First-principles data

## gaseous MoCp2Br2, name: dibromobis(cyclopentadienyl)molybdenum
ωB97X-D3(BJ) results
Cp(centroid)–Mo–Cp(centroid) angle: 137 degrees